When intermetallic Zr$_4$Al$_3$ (#191) (geometry optimized at the r²SCAN level) is calculated with PBEsol, the product ρλ of resistivity and mean free path (constant mean free path, along a) is 20.0 ×10⁻¹⁶ Ω m², the product ρλ of resistivity and mean free path (constant mean free path, along c) is 11.6 ×10⁻¹⁶ Ω m² and the product ρλ of resistivity and mean free path (constant mean free path, from the conductivity's mean over directions) is 16.1 ×10⁻¹⁶ Ω m². When La3HfSb5 (P63/mcm) (r2SCAN structure) is calculated with HSE06 (remark: without dispersion, so weakly bound layers or chains may lie too far apart), the product ρλ of resistivity and mean free path (constant mean free path, along a) is 79.5 ×10⁻¹⁶ Ω m², the product ρλ of resistivity and mean free path (constant mean free path, along c) is 20.6 ×10⁻¹⁶ Ω m² and the product ρλ of resistivity and mean free path (constant mean free path, from the conductivity's mean over directions) is 40.8 ×10⁻¹⁶ Ω m². When intermetallic Na$_2$CdSn (#194) (geometry optimized at the r²SCAN level) is calculated with r2SCAN (remark: its Fermi surface is small, so slight doping could change this greatly), the product ρλ of resistivity and mean free path (constant mean free path, along a) is 190 ×10⁻¹⁶ Ω m², the product ρλ of resistivity and mean free path (constant mean free path, along c) is 811 ×10⁻¹⁶ Ω m² and the product ρλ of resistivity and mean free path (constant mean free path, from the conductivity's mean over directions) is 255 ×10⁻¹⁶ Ω m². We ran RPBE on θ-CuAl$_2$ (remark: not checked against measurements) and found that its product ρλ of resistivity and mean free path (constant mean free path, along a) is 8.26 ×10⁻¹⁶ Ω m², its product ρλ of resistivity and mean free path (constant mean free path, along c) is 6.53 ×10⁻¹⁶ Ω m² and its product ρλ of resistivity and mean free path (constant mean free path, averaged over directions) is 7.59 ×10⁻¹⁶ Ω m². When intermetallic ScAgSn (#189) (geometry optimized at the r²SCAN level) is calculated with LAK, the product ρλ of resistivity and mean free path (constant mean free path, along a) is 90.7 ×10⁻¹⁶ Ω m², the product ρλ of resistivity and mean free path (constant mean free path, along c) is 42.9 ×10⁻¹⁶ Ω m² and the product ρλ of resistivity and mean free path (constant mean free path, from the conductivity's mean over directions) is 66.1 ×10⁻¹⁶ Ω m². When intermetallic Li$_2$RhIn (#216) (geometry optimized at the r²SCAN level) is calculated with PBEsol, the product ρλ of resistivity and mean free path (constant mean free path) is 10.7 ×10⁻¹⁶ Ω m². When the calcium nickel germanide CaNiGe$_2$ (#63) (geometry optimized at the r²SCAN level, axis convention c < a < b) is calculated with r2SCAN, the product ρλ of resistivity and mean free path (constant mean free path, along a) is 13.6 ×10⁻¹⁶ Ω m², the product ρλ of resistivity and mean free path (constant mean free path, along b) is 19.2 ×10⁻¹⁶ Ω m², the product ρλ of resistivity and mean free path (constant mean free path, along c) is 10.4 ×10⁻¹⁶ Ω m² and the product ρλ of resistivity and mean free path (constant mean free path, from the conductivity's mean over directions) is 13.5 ×10⁻¹⁶ Ω m². When the lanthanum bismuth nitride La$_2$BiN (#129) (geometry optimized at the r²SCAN level) is calculated with PBEsol (remark: without dispersion, so weakly bound layers or chains may lie too far apart; it has a gap, or nearly one, in some functional, so may be no metal), the product ρλ of resistivity and mean free path (constant mean free path, along a) is 151 ×10⁻¹⁶ Ω m², the product ρλ of resistivity and mean free path (constant mean free path, along c) is 132 ×10⁻¹⁶ Ω m² and the product ρλ of resistivity and mean free path (constant mean free path, from the conductivity's mean over directions) is 144 ×10⁻¹⁶ Ω m². We ran PBEsol on 3R-Ta$_2$CS$_2$ (#166) (geometry optimized at the r²SCAN level) (remark: without dispersion, so weakly bound layers or chains may lie too far apart) and found that its product ρλ of resistivity and mean free path (constant mean free path, along a) is 14.0 ×10⁻¹⁶ Ω m², its product ρλ of resistivity and mean free path (constant mean free path, along c) is 223 ×10⁻¹⁶ Ω m² and its product ρλ of resistivity and mean free path (constant mean free path, from the conductivity's mean over directions) is 20.3 ×10⁻¹⁶ Ω m². When NbBe12 (I4/mmm) (r2SCAN structure) is calculated with LAK, the product ρλ of resistivity and mean free path (constant mean free path, along a) is 20.8 ×10⁻¹⁶ Ω m², the product ρλ of resistivity and mean free path (constant mean free path, along c) is 10.9 ×10⁻¹⁶ Ω m² and the product ρλ of resistivity and mean free path (constant mean free path, from the conductivity's mean over directions) is 15.9 ×10⁻¹⁶ Ω m². We ran r²SCAN with spin–orbit coupling on the strontium copper arsenide SrCu$_4$As$_2$ (#166) (geometry optimized at the r²SCAN level) and found that its product ρλ of resistivity and mean free path (constant mean free path, along a) is 29.8 ×10⁻¹⁶ Ω m², its product ρλ of resistivity and mean free path (constant mean free path, along c) is 38.3 ×10⁻¹⁶ Ω m² and its product ρλ of resistivity and mean free path (constant mean free path, from the conductivity's mean over directions) is 32.2 ×10⁻¹⁶ Ω m². We ran r²SCAN with spin–orbit coupling on CrB-type SrGe (geometry optimized at the r²SCAN level, axis convention c < a < b) and found that its product ρλ of resistivity and mean free path (constant mean free path, along a) is 42.6 ×10⁻¹⁶ Ω m², its product ρλ of resistivity and mean free path (constant mean free path, along b) is 93.9 ×10⁻¹⁶ Ω m², its product ρλ of resistivity and mean free path (constant mean free path, along c) is 26.0 ×10⁻¹⁶ Ω m² and its product ρλ of resistivity and mean free path (constant mean free path, from the conductivity's mean over directions) is 41.3 ×10⁻¹⁶ Ω m². When LaRu3Si2 (P6/mmm) (r2SCAN structure) is calculated with r²SCAN with spin–orbit coupling, the product ρλ of resistivity and mean free path (constant mean free path, along a) is 52.9 ×10⁻¹⁶ Ω m², the product ρλ of resistivity and mean free path (constant mean free path, along c) is 20.4 ×10⁻¹⁶ Ω m² and the product ρλ of resistivity and mean free path (constant mean free path, from the conductivity's mean over directions) is 34.6 ×10⁻¹⁶ Ω m². We ran LAK on the barium copper phosphide BaCu$_2$P$_4$ (#70) (r²SCAN geometry, a < b < c setting) and found that its product ρλ of resistivity and mean free path (constant mean free path, along a) is 159 ×10⁻¹⁶ Ω m², its product ρλ of resistivity and mean free path (constant mean free path, along b) is 138 ×10⁻¹⁶ Ω m², its product ρλ of resistivity and mean free path (constant mean free path, along c) is 145 ×10⁻¹⁶ Ω m² and its product ρλ of resistivity and mean free path (constant mean free path, from the conductivity's mean over directions) is 147 ×10⁻¹⁶ Ω m². When L12 Al3Zr (Pm-3m) (r2SCAN structure) is calculated with HSE06, the product ρλ of resistivity and mean free path (constant mean free path) is 9.81 ×10⁻¹⁶ Ω m². We ran LAK on the lutetium rhodium germanide Lu$_4$Rh$_7$Ge$_6$ (#229) (geometry optimized at the r²SCAN level) and found that its product ρλ of resistivity and mean free path (constant mean free path) is 22.0 ×10⁻¹⁶ Ω m². When A15 Mo3Ge (Pm-3n) (r2SCAN structure) is calculated with r²SCAN with spin–orbit coupling, the product ρλ of resistivity and mean free path (constant mean free path) is 9.56 ×10⁻¹⁶ Ω m². We ran r2SCAN on the strontium nickel germanide SrNi$_3$Ge$_2$ (#194) (geometry optimized at the r²SCAN level) and found that its product ρλ of resistivity and mean free path (constant mean free path, along a) is 9.13 ×10⁻¹⁶ Ω m², its product ρλ of resistivity and mean free path (constant mean free path, along c) is 127 ×10⁻¹⁶ Ω m² and its product ρλ of resistivity and mean free path (constant mean free path, from the conductivity's mean over directions) is 13.2 ×10⁻¹⁶ Ω m². When Chevrel phase LuMo$_6$S$_8$ (geometry optimized at the r²SCAN level) is calculated with HSE06, the product ρλ of resistivity and mean free path (constant mean free path, along a) is 111 ×10⁻¹⁶ Ω m², the product ρλ of resistivity and mean free path (constant mean free path, along c) is 22.1 ×10⁻¹⁶ Ω m² and the product ρλ of resistivity and mean free path (constant mean free path, from the conductivity's mean over directions) is 47.4 ×10⁻¹⁶ Ω m². We ran r²SCAN with spin–orbit coupling on Nb$_2$SnC MAX phase (remark: not checked against measurements) and found that its product ρλ of resistivity and mean free path (constant mean free path, along a) is 9.80 ×10⁻¹⁶ Ω m², its product ρλ of resistivity and mean free path (constant mean free path, along c) is 18.9 ×10⁻¹⁶ Ω m² and its product ρλ of resistivity and mean free path (constant mean free path, averaged over directions) is 11.7 ×10⁻¹⁶ Ω m². We ran HSE06 on the lithium palladium antimonide Li$_2$PdSb (#216) (geometry optimized at the r²SCAN level) and found that its product ρλ of resistivity and mean free path (constant mean free path) is 11.7 ×10⁻¹⁶ Ω m². We ran LAK on the barium palladium arsenide BaPd$_2$As$_2$ (#139) (geometry optimized at the r²SCAN level) and found that its product ρλ of resistivity and mean free path (constant mean free path, along a) is 14.5 ×10⁻¹⁶ Ω m², its product ρλ of resistivity and mean free path (constant mean free path, along c) is 46.9 ×10⁻¹⁶ Ω m² and its product ρλ of resistivity and mean free path (constant mean free path, from the conductivity's mean over directions) is 18.8 ×10⁻¹⁶ Ω m². We ran r²SCAN with spin–orbit coupling on intermetallic Pt$_5$Ga$_3$ (#65) (geometry optimized at the r²SCAN level, axis convention c < a < b) (remark: the lattice has imaginary phonons at 295 K in one or more functionals) and found that its product ρλ of resistivity and mean free path (constant mean free path, along a) is 10.2 ×10⁻¹⁶ Ω m², its product ρλ of resistivity and mean free path (constant mean free path, along b) is 32.5 ×10⁻¹⁶ Ω m², its product ρλ of resistivity and mean free path (constant mean free path, along c) is 13.4 ×10⁻¹⁶ Ω m² and its product ρλ of resistivity and mean free path (constant mean free path, from the conductivity's mean over directions) is 14.8 ×10⁻¹⁶ Ω m². When the lithium copper silicide LiCu$_2$Si (#225) is calculated with RPBE (remark: not checked against measurements), the product ρλ of resistivity and mean free path (constant mean free path) is 9.38 ×10⁻¹⁶ Ω m².